With HSE06 ΔSCF on r²SCAN geometries, we obtain for P on Si's site next to interstitial H in Si2N2O in Cmc21 (charge -2, atom: N with 1 H at 1.08 Å and 2 Si at 1.68 to 1.69 Å, 1.1 Å from the defect) (remark: such values missed their lab check) a N 1s core-electron binding energy shift (ΔCEBE) relative to the pristine lattice of -1.92 eV.
Calculations on an N atom (in C8H25N4Zr; bonded to 2 C and Zr, and to Ga of the surface) of reacted Zr(NMe2)4 (turned into C8H25N4Zr (with H from the slab, on Ga and O)) on amorphous InGaZnO4 with 6.9 OH groups/nm² (at a coverage of 0.86/nm²) with PBEsol ΔSCF on r²SCAN+rVV10 geometries (remark: its lab check passed, but had no case like this; one small patch, and a learned potential made the glass; the surface is metastable, as it has a lower form; other products may be lower) yield an EB(N 1s) (adsorbate-free surface E_vac = 0, calibrated to one experimental line) of 403.40 eV.
Calculations on As at the O position in α-quartz silica in P3221 (total spin moment of 1 μB in the +2 charge state and 0 μB in the +1 charge state, with a metastable structure in the +1 charge state) with DD-r²SCAN (remark: it has rearranged away from the named sites; a lower electronic state was found; a lower state was found) yield a (2+/+) CTL above the VBM of 4.94 eV and a (2+/+) CTL below the CBM of 5.64 eV.
With HSE06 (relaxed in HSE06), we obtain for oxygen vacancy in amorphous In–Zn–O (In:Zn = 2:1) (model 6 (168 atoms/cell)) (remark: a learned potential made the glass; not checked against measurements; the RPA puts such levels lower in energy) a trap depth below EC of the (+2/0) level, with the energetically preferred site taken for each charge of -0.33 eV.
Calculations on the Σ27 (552)[1-10] symmetric tilt grain boundary in bcc Mo with RPBE (remark: not checked against measurements) yield a W_sep of 3.64 J/m².
Calculations on CH3C(O)2CHC(CH3)O adsorbed on the Ru(10-15) surface with rev-vdW-DF2 yield a nearest-neighbour O_ads–Ru_surf distance of 2.04 Å, a nearest-neighbour C_ads–Ru_surf distance of 2.18 Å, a length of the longest C-C bond within the adsorbed species of 1.53 Å and a longest C-O bond length in the adsorbate of 1.43 Å.
Calculations on the electron-induced loss of a singly charged bromine cation from gas-phase TaCl3Br leaving neutral TaCl3 and 2 free electrons with r²SCAN-D4//ωB97X-D3(BJ) (remark: not checked against measurements; includes a large, rough spin-orbit shift; a ground state's spin is unsure) yield a thermochemical onset at 0 K of 15.61 eV.
With PBEsol ΔSCF on r²SCAN+rVV10 geometries, we obtain for a Cl atom (bonded to Al and 2 Ni of the surface) of reacted SOCl2 (split into OS (on Al and Ni) and 2 × Cl (on Al and Ni)) on pristine NiAl (110) facet (at a coverage of 1.08/nm²) (remark: its lab check passed, but had no case like this; other products may be lower) a Cl 2p3/2 binding energy (referenced to the Fermi level, calibrated to one measured line) of 198.93 eV.
Calculations on a wurtzite AlN(0001) thin-film capacitor with its top and bottom Rh(001) electrodes shorted together (8 cation planes thick, fcc Rh strained to fit the film, abrupt single-domain model, at the interface that the polarization points toward) with r²SCAN+rVV10 (remark: not checked against measurements) yield an out-of-plane separation Δz between the film's outermost cations and the electrode's terminating plane of 2.24 Å, an out-of-plane buckling of the electrode's atomic layer adjacent to the film of 0.08 Å, a net Bader charge on the half of the electrode adjacent to the interface of -6.02 e/nm², an average Bader charge of the film's outermost N atoms of -2.35 e and a largest outward offset of the film's N from its terminal cation layer of -0.60 Å.
Calculations on the gas-phase ligand exchange In(CH3)3 + SiH(CH3)3 → InH(CH3)2 + Si(CH3)4 with ωB97X-D3(BJ) yield an interatomic distance R(In-H) of the newly created bond in the first product of 1.74 Å, a BO_Mayer(In–H) of the new bond in product 1 of 0.93, a Hirshfeld atomic charge of indium in product 1 of 0.55 e, a Si-C distance (new bond, second product) of 1.88 Å, a BO_Mayer(Si–C) of the new bond in product 2 of 1.12 and a Hirshfeld partial charge q(Si) in the second product of 0.39 e.
With ωB97X-D3(BJ), we obtain for gaseous ZrCp2⁺ (doublet, cation of: bis(cyclopentadienyl)zirconium) a shortest central atom–ligand distance d(Zr–C) of 2.410 Å, a max. central atom-ligand distance d(Zr-C) of 2.475 Å and a Cnt–Zr–Cnt angle (Cnt = cyclopentadienyl centroid) of 139 deg.
With r²SCAN+rVV10, we obtain for one Pd atom on free-standing graphene with a single C vacancy, at 2% biaxial tension (remark: this method missed its lab check) a binding energy at the most stable site, relative to the free atom (positive = bound) of 6.12 eV, an ETS (through-sheet penetration, free atom = 0) of -3.56 eV, a ΔE at the most stable site vs. bulk Pd of -1.68 eV, a ΔETS for passing through the sheet (ref. bulk Pd) of 0.87 eV, an energy at the most stable site relative to an adatom on the pristine sheet of -4.48 eV and a transition-state energy for passing through the sheet, relative to an adatom on the pristine sheet of -1.92 eV.
Calculations on H2 adsorbed on amorphous WO3 with 4.1 OH per nm² (a model of tungsten's native oxide), carrying the product of Mo(CO)6 → Mo(CO)5* + CO (1.46 nm² of surface per supercell) with transition-state theory on HSE06-D3(BJ)//r²SCAN+rVV10 (remark: not checked against measurements; one patch of a glass that a learned potential made; the precursor's own reaction is doubtful) yield a molecular desorption activation energy from the local Arrhenius slope at 250 °C of 0.04 eV, a lg(k_des/s⁻¹), molecular desorption, T = 150 °C of 12.3, a lg(k_des/s⁻¹), molecular desorption, T = 250 °C of 12.4, a lg(k_des/s⁻¹), molecular desorption, T = 350 °C of 12.5 and a lg(k_des/s⁻¹), molecular desorption, T = 450 °C of 12.5.
With r²SCAN with half a core hole, we obtain for an O atom (neighbours Ga at 1.84 Å (which has 4 O), In at 2.09 Å (5 O), In at 2.16 Å (6 O)) in amorphous indium gallium zinc oxide with an atomic ratio of In:Ga:Zn = 1:3:2 (pristine structure from quench run 3, 1 eV line broadening, absolute energy scale set by the measured peak of ZnO) (remark: not checked against measurements; a learned potential made the glass) a X-ray absorption cross-section σ at O K-edge peak 1 of 3 of 0.72 Mb, an O K-edge XAS intensity at the top of peak 2 of 3 (as a cross section) of 0.80 Mb and an O K-edge XANES intensity at the top of peak 3 of 3 (as a cross section) of 1.05 Mb.
With rev-vdW-DF2, we obtain for H atom transfer from adsorbed CHNH2 to the Si-terminated CoSi2(111) surface, leaving CHNH* (remark: not checked against measurements) a reaction energy E_rxn, non-interacting separate adsorbates of -0.33 eV.
Calculations on the band of the antisymmetric Ge-H stretch of GeH3 bonded to Si (4 modes per cell) at the reacting site after the step Ge2H6(g) → GeH3* + GeH3* (at the two atoms of one dimer (bare Si and bare Si)) on Si(001)-(2×1) surface terminated with hydrogen except at the reaction site (computational cell 2.4 nm² in area) with r²SCAN+rVV10 (remark: the product may have lower forms) yield a minimum harmonic wavenumber among the band's modes of 2135 cm⁻¹ and a ν̃_harm of the band's highest-wavenumber component of 2142 cm⁻¹.
Calculations on a Cu interstitial in rutile titanium dioxide with DD-RSH-CAM (remark: a lower state may be missing; this method missed its lab check on levels) yield a 0–0 transition energy for electron capture starting from charge state +3 of 3.10 eV, a relaxation energy for electron capture in charge state +3 of 1.20 eV, an avg. phonon energy (e⁻ capture at q = +3) of 76 meV, a lower bound on the HR factor for electron capture at charge +3 of 15.7, a classical barrier for nonradiative electron capture in the +3 charge state of 0.76 eV and a peak emission energy Eem for electron capture at charge +3 (if radiative) of 1.90 eV.
Calculations on a Ga atom (with a share of the trapped electrons; neighbours O at 1.88, 1.88 and 1.92 Å; nearest metal Ga at 2.48 Å; 4.72 Å from the defect) at an O vacancy holding one H (charge -1; as H on metal; the missing O was bonded to 2 Ga and 1 Zn; nearest metals Ga at 1.9 Å, Zn at 1.9 Å, Ga at 2.4 Å, Zn at 3.2 Å and Ga at 3.3 Å) in a-Ga-Zn-O (cation ratio Ga:Zn = 1:1) with r2SCAN (remark: not checked against measurements; a learned potential made the glass; metals trap two of the electrons, and in HSE06 such forms are almost never as stable as charge +1; without the cell's charged background, about 0.2 eV higher per unit of positive charge; with the core hole its sign may differ) yield an initial-state Ga 1s core-level shift (CLS) from the mean Ga binding energy in the defect-free film of -0.37 eV and an initial-state Ga 1s core-level shift (CLS) from the same atom's binding energy in the pristine structure of -0.45 eV.
With LDA, we obtain for rutile TiO2 with 1 Ti replaced by Hf in a supercell of 8 formula units (stress-free, space group C2/m, the ideal rutile cell's axes a ≤ b) (remark: not checked against measurements) a lattice parameter a of 4.587 Å, a lattice constant b of 4.587 Å, a lattice parameter c of 2.955 Å, a volume per formula unit of 31.09 Å³ and a largest cell-angle deviation Δθ_max from 90° of 0.4 deg.
Calculations on the first transition state in the aqueous cleavage of the Si-O bond of Si(NH2)3-OSiH3 (a cluster model of silicon oxynitride) by HF2⁻ (3 further explicit waters, etchant at 1 mol/L, associative path; at this point: Si-F forms) with ωB97M-V/SMD//B3LYP-D4 yield a Wiberg index of the scissile Si–O bond to the leaving group of 0.69, an IAO net charge q(Si) of the central atom of 1.81 e, an IAO atomic charge on the departing O atom of -1.02 e and a WBI of the forming Si–F bond of 0.12.
Calculations on hcp rhenium in P63/mmc (relaxed using the r2SCAN functional) with r²SCAN + Boltzmann transport with a constant mean free path (remark: not checked against measurements; the lattice has imaginary phonons at 295 K in one or more functionals) yield a relative resistivity change in a transverse magnetic field (orbital effect, averaged over three axes, B times mean free path of 100 T nm) of 1.1 %, a relative resistivity change in a transverse magnetic field (orbital effect, averaged over three axes, B times mean free path of 1000 T nm) of 28 %, an orbital Δρ∥/ρ0 averaged over three axes at Bℓ = 100 T·nm of 0.54 % and an orbital Δρ∥/ρ0 averaged over three axes at Bℓ = 1000 T·nm of 12 %.
Calculations on Re at the Si position in 4H-silicon carbide (k configuration on the Si sublattice, M(q = +1) = 2 μ_B, M(q = 0) = 1 μ_B) with HSE06 (remark: such values missed their lab check) yield a reorganization energy in charge state +1, from the optimized geometry of charge state 0 of 0.29 eV, a Huang–Rhys factor for lattice relaxation after the charge-state change 0 → +1, evaluated in charge state +1 of 7.5, an energy of the effective phonon mode at charge +1, 1D configuration coordinate for the +1/0 transition of 30 meV, a reorganization energy in charge state 0, from the optimized geometry of charge state +1 of 0.26 eV, a Huang–Rhys factor for lattice relaxation after the charge-state change +1 → 0, evaluated in charge state 0 of 6.8 and an energy of the effective phonon mode at charge 0, 1D configuration coordinate for the +1/0 transition of 28 meV.
Calculations on a pair of neutral Li and O atoms in vacuum (b = 0 trajectory on the lowest electronic state found, as a function of relative translational energy) with scalar-relativistic r²SCAN (remark: not checked against measurements) yield a distance of closest approach r0 at E = 1000 eV of 0.1554 Å and a distance of closest approach r0 at E = 3000 eV of 0.0748 Å.
With HSE06 (partly with r²SCAN force constants) + T-matrix and Boltzmann transport, we obtain for Ti at the Ga position in gallium phosphide (defect charge +1, carrier-phonon scattering not included) (remark: the same calculation in r2SCAN missed its lab check on dopants that give free carriers; the defect's scattering is probably a little low; from a small supercell, whose images affect the defect strongly) a 300 K lattice thermal conductivity at a defect density of 1E17 cm-3 of 114 W/(m·K), a lattice thermal conductivity κL (300 K, 1e18 defects/cm³) of 112 W/(m·K), a lattice thermal conductivity κl (300 K, 1e19 defects/cm³) of 96.2 W/(m·K), a lattice thermal conductivity at room temperature for a defect concentration of 1 × 10²⁰ cm⁻³ of 52.2 W/(m·K) and a phonon thermal conductivity at room temperature and a defect density of 1 × 10²¹ cm⁻³ of 20.4 W/(m·K).
Calculations on Ge at the Y position in orthorhombic yttrium fluoride in Pnma (atoms exchanged with reservoirs of the pure elements) with HSE06 (remark: a hybrid suits this metal reservoir poorly; not checked against measurements) yield a formation energy for EF in the middle of the band gap of 9.15 eV, a preferred defect charge q with the electron chemical potential at mid-gap of -1 e, a formation energy (charge +1, Fermi level at VBM) of 5.24 eV, a formation energy (charge -1, Fermi level at VBM) of 14.28 eV, a formation energy (charge -2, Fermi level at VBM) of 22.89 eV and a formation energy (charge -3, Fermi level at VBM) of 32.28 eV.
Calculations on an antiparallel bilayer of boron phosphide on MoS2 in AbA Ba stacking (stacking notation starts at the bottom, capitals mark anions, common in-plane lattice imposed on the layers) with rev-vdW-DF2 (remark: not checked against measurements) yield a valence band edge Ev relative to the vacuum above the top surface of -5.292 eV and a conduction band minimum relative to the top vacuum level of -4.369 eV.
Calculations on the reaction HfCp2Me2 → Hf(C5H5)2Me* + Me* (HfCp2Me2 = bis(cyclopentadienyl)dimethylhafnium) at a full inhibitor layer of acetylacetone (enol) (bound by Hacac → C5H7O2* + ½ H2; 2.7 per nm²) on bare tungsten(110) (supercell area 1.48 nm², p_gas = 10 Pa) with transition-state theory on rev-vdW-DF2//r²SCAN+rVV10 (remark: not checked against measurements; a product has no bond to the surface, and might desorb; from a constrained structure, not a true saddle; other bonds change too; the inhibitors move aside, over an unknown barrier; with estimated vibrations) yield a log10 of net reaction events per site per second at 150 °C, disregarding competing reactions of -26.3, a log10 of net reaction events per site per second at 250 °C, disregarding competing reactions of -22.0 and a log10 of net reaction events per site per second at 350 °C, disregarding competing reactions of -19.2.
With rev-vdW-DF2 on r²SCAN+rVV10 geometries, we obtain for one Ni adatom on free-standing monolayer 1H-MoS2 with a pore made by emptying the three S columns around one ring (remark: not checked against measurements; assumes that the spin changes freely; leaving the opening costs more) an Eb for penetration through the sheet, from the landing site of 0.59 eV.
With r²SCAN+rVV10, we obtain for P21/c HfO2 co-doped with 12.5% Gd and 6.25% Ce on the cation sublattice, charge-compensated by vacancies on 3.12% of O sites (relaxed lattice parameters and positions (zero stress), one Hf26Gd4Ce2O62 SQS, no configurational averaging) an effective coordination number of Gd of 6.6, an average length of bonds to Gd of 2.306 Å, an effective coordination number of Hf of 6.5, an average length of bonds to Hf of 2.122 Å, an effective coordination number of Ce of 6.7 and an average length of bonds to Ce of 2.270 Å.
With harmonic transition-state theory on rev-vdW-DF2, we obtain for SiCl4(ads) → SiCl3(ads) + Cl(ads) on CoSi(100) with mixed Co/Si termination (remark: this method missed its lab check on barriers) a log₁₀ of the forward rate constant kf (s⁻¹) at 200 °C of 7.2, a log₁₀ of the forward rate constant kf (s⁻¹) at 300 °C of 8.1, a log₁₀ of the forward rate constant kf (s⁻¹) at 400 °C of 8.8, a 300 °C reverse rate constant per site at unit coverages, log10(k/s⁻¹) of -2.8 and a log10 of the reaction probability per gas-surface collision at 300 °C of -2.7.
With ωB97X-D3(BJ), we obtain for the gas-phase protolysis GeH4 + CH3OH → GeH3OCH3 + H2 a distance between the Ge and H atoms of the reacting bond in the first reactant of 1.53 Å, a Mayer's bond order for the reacting germanium-hydrogen bond in the first-listed reactant of 0.96, a Hirshfeld charge of Ge in the first reactant of 0.24 e, a reacting H-O bond distance in reactant 2 of 0.96 Å and a MBO of the reacting H–O bond in reactant 2 of 0.98.
With rev-vdW-DF2, we obtain for the reaction Al(N(CH3)2)Cl* → AlCl* + N(CH3)2* on Al-terminated θ-CuAl2(001) (remark: the surface itself rearranges) a d(Al–N) at the transition state for the bond being cleaved of 3.31 Å, a TS imaginary mode frequency with a frozen slab (absolute value) of 75 cm⁻¹, a transition-state net Bader charge of the adsorbate of -0.58 e and a ΔE_ZPE‡ for the forward reaction of -0.06 eV.